First-principles data

compound & space group & functional & result \\
\hline
CuCo$_{2}$Fe$_{3}$(PO$_{4}$)$_{6}$ & P1, #1 & r2SCAN+U & mean Cu Bader volume 7.7 Å³; mean Co Bader volume 9.1 Å³; mean Fe Bader volume 7.4 Å³; mean P Bader volume 2.8 Å³; mean O Bader volume 14.8 Å³ \\
MgHfPt$_{2}$Al$_{2}$ & P-3m1, #164 & r2SCAN & mean Mg Bader volume 5.3 Å³; mean Hf Bader volume 13.9 Å³; mean Pt Bader volume 32.2 Å³; mean Al Bader volume 7.8 Å³ \\
Cu3Ag & P4/mmm & r2SCAN & mean Cu Bader volume 12.0 Å³; mean Ag Bader volume 15.9 Å³ \\
Mg$_{2}$NiPdGe$_{2}$ & Ibam, #72 & r2SCAN & mean Mg Bader volume 6.5 Å³; mean Ni Bader volume 14.4 Å³; mean Pd Bader volume 19.9 Å³; mean Ge Bader volume 26.3 Å³ \\
Ca$_{2}$Au$_{2}$Al$_{3}$ & C2/m, #12 & r2SCAN & mean Ca Bader volume 14.3 Å³; mean Au Bader volume 35.3 Å³; mean Al Bader volume 15.7 Å³ \\
Ho$_{3}$Ni$_{6}$Al$_{2}$ & Im-3m, #229 & r2SCAN & mean Ho Bader volume 17.7 Å³; mean Ni Bader volume 16.2 Å³; mean Al Bader volume 10.8 Å³ \\
YMnRuC$_{2}$ & I-4m2, #119 & r2SCAN & mean Y Bader volume 14.8 Å³; mean Mn Bader volume 9.4 Å³; mean Ru Bader volume 14.3 Å³; mean C Bader volume 12.7 Å³ \\
MgH$_{2}$P$_{2}$O$_{6}$·4H$_{2}$O & P-1, #2 & r2SCAN+rVV10 & mean Mg Bader volume 4.5 Å³; mean H Bader volume 1.7 Å³; mean P Bader volume 5.6 Å³; mean O Bader volume 17.5 Å³ \\
La$_{4}$CoNi & P2$_{1}$/m, #11 & r2SCAN & mean La Bader volume 32.2 Å³; mean Co Bader volume 22.2 Å³; mean Ni Bader volume 24.0 Å³ \\
Nb3CuC & Cmcm & r2SCAN & mean Nb Bader volume 14.8 Å³; mean Cu Bader volume 16.7 Å³; mean C Bader volume 11.4 Å³ \\
Ti$_{2}$AuSn & I4/mmm, #139 & r2SCAN & mean Ti Bader volume 12.1 Å³; mean Au Bader volume 25.1 Å³; mean Sn Bader volume 22.6 Å³ \\
K$_{2}$Ti(OH)$_{6}$ & R-3, #148 & r2SCAN+rVV10 & mean K Bader volume 19.5 Å³; mean Ti Bader volume 6.9 Å³; mean O Bader volume 16.9 Å³; mean H Bader volume 3.0 Å³ \\